DFT results

amorphous AlN, Ta on Al's site by HSE06 (remark: this method missed its lab check in oxides; a learned potential made the glass; only 3 of 6 sites gave a value) → standard deviation over sites of the vertical level above valence band (charge -1 to 0) 0.14 eV